Simulation summary

a-InGaZnO (In:Ga:Zn = 4:2:3), Zn atom (bonded to 5 O at 1.94 to 2.17 Å), undefected host, quenched structure no. 5 by LAK on r2SCAN geometries (remark: such values missed their lab check; a learned potential made the glass) -> ⁶⁷Zn NMR quadrupolar coupling parameter C_Q -9.6 MHz
m-HfO2, O_i defect, charge 0, on the O site with 3 Hf at 2.04 to 2.14 Å, atom: Hf with 8 O at 2.07 to 2.29 Å, 2.2 Å from the defect by r2SCAN ΔSCF (remark: such values missed their lab check, which had only other elements; the frozen core may make Hf's shifts 10 to 20% too large) -> binding-energy shift of the Hf 4f photoemission peak from its position in the defect-free material 0.26 eV, Hf 4f initial-state CLS vs. defect-free bulk 0.30 eV, core-hole screening component of the hafnium 4f XPS chemical shift vs. the defect-free crystal -0.04 eV
HF2⁻-mediated Si–N bond scission in aqueous solution at a SiH-NH vertex of the Si4(NH)6 cage (silicon nitride cluster model, H on the other vertices), explicit solvation by 3 further H2O, 1 mol dm⁻³ etchant, by an associative mechanism by LC-ωPBE-D3(BJ)/SMD//B3LYP-D4 (remark: this method missed its lab check) -> ΔG of the reactant complex vs. separated reactants (25 °C) 21.3 kJ/mol, ΔG‡(TS1) vs. separated reactants (Si–F formation, 25 °C) 31.3 kJ/mol, G(adduct intermediate) − G(separated reactants) at 25 °C -23.0 kJ/mol, relative Gibbs energy of the post-reaction complex (25 °C, separated reactants as zero) -84.6 kJ/mol
Mo (space group Im-3m), Ta migration by the vacancy mechanism, path: the lowest for long-range travel, on Mo's site, paired with a vacancy of Mo by r²SCAN (remark: a rival form or path lies close; the same calculation in PBEsol missed its lab check) -> ΔVm (> 0 if the migration barrier rises under compression) 0.2 Å3, strain derivative of the migration barrier for biaxial strain in the (110) plane (tensile positive), minimum over orientations -52 meV/%, strain derivative of the migration barrier for biaxial strain in the (110) plane (tensile positive), maximum over orientations 45 meV/%, lowest (signed) strain coefficient of the migration energy among orientations, under uniaxial tension along [100] -3 meV/%, maximum strain derivative of the migration barrier over orientations, uniaxial stress along [100] (tensile strain positive) 0 meV/%
low-density amorphous InGaZnO4 (4.75 g/cm³), O atom (bonded to 1 In, 1 Ga and 1 Zn at 1.83 to 2.10 Å), undefected host, quenched structure no. 2 by r2SCAN with semicore states (remark: such values missed their lab check; a learned potential made the glass) -> oxygen-17 quadrupolar coupling C_Q 3.22 MHz
O-covered Ir(111) (0.25 ML, fcc sites, 2×2), C atom (bonded to 3 H and N; one of 2 alike) of intact adsorbed HNMe2, adsorbate coverage of 0.98 per nm² by PBEsol ΔSCF on r2SCAN+rVV10 geometries (remark: not checked against measurements) -> core-level C 1s binding-energy shift (relative to C bonded to 3 H and N in gaseous HNMe2, after adding the adsorbate-free surface's work function) -0.48 eV
reaction CH3CHC(O)CHC* + O* → CH3CC(O)CHC* + OH* on the Ru(0001) surface by harmonic transition-state theory on optB88-vdW//rev-vdW-DF2 (remark: the same calculation in rev-vdW-DF2 missed its lab check on barriers) -> log10 of the site-normalized forward rate constant in s⁻¹ at unit coverages, 200 °C -5.4, log10 of the site-normalized forward rate constant in s⁻¹ at unit coverages, 300 °C -2.1, log10 of the site-normalized forward rate constant in s⁻¹ at unit coverages, 400 °C 0.3, log10 kb (s⁻¹ per site, unit coverages) at 300 °C 5.2
a-InGaZnO (In:Ga:Zn = 10:1:1), O atom (bonded to 4 In at 2.09 to 2.26 Å), undefected host, quenched structure no. 1 by r²SCAN (remark: such values missed their lab check; a learned potential made the glass) -> oxygen-17 quadrupolar coupling C_Q -2.06 MHz, asymmetry parameter of the nuclear quadrupole interaction 0.28
bare amorphous Al2O3, MoOCl4 adsorbed, 1.11 nm² cell by transition-state theory on rev-vdW-DF2//r2SCAN+rVV10 (remark: this method missed its lab check on desorption; one patch of a glass that a learned potential made; the adsorbed molecule has a nearly broken bond) -> kB T² d ln k_des/dT for molecular desorption at 250 °C 1.95 eV, log10 of the molecular desorption rate constant in s⁻¹ at 150 °C -5.6, log10 of the molecular desorption rate constant in s⁻¹ at 250 °C -1.1, log10 of the molecular desorption rate constant in s⁻¹ at 350 °C 1.9, log10 of the molecular desorption rate constant in s⁻¹ at 450 °C 4.0
solid Ir(C7H5O2)(CO)2 (C7H5O2 has SMILES O=c1cccccc1[O-]), hypothetical molecular crystal isostructural with its rhodium counterpart, space group P21/c, 4 formula units per primitive cell by rev-vdW-DF2 -> ρ 2.890 g/cm³, length of the crystallographic unique axis 21.727 Å
Rh(acac)(CO)2 adsorbed on Rh(111) precovered with 10.2 H per nm², 1.57 nm² cell, acac: acetylacetonate by rev-vdW-DF2 (remark: this method missed its lab check on clean surfaces) -> chemisorption or physisorption energy (negative if bound) -2.91 eV, adsorption energy difference from the bare surface (positive if weaker) 0.36 eV
β-Si3N4(0001) terminated with 6.0 NH2 and 6.0 NH groups per nm², reaction N-H* + SiH3(NiPr2) → N-SiH3* + HNiPr2 (first ligand exchange), 1.50 nm² surface cell by HSE06-D3(BJ)//r2SCAN+rVV10 (remark: r2SCAN+rVV10 missed its lab check on barriers) -> activation energy from the adsorbed state 1.35 eV, apparent activation energy (TS relative to the separated reactants) 0.75 eV, energy barrier of the reverse surface reaction, from adsorbed products 1.57 eV, overall activation energy, largest rise from any state to a later one, with desorption included 1.35 eV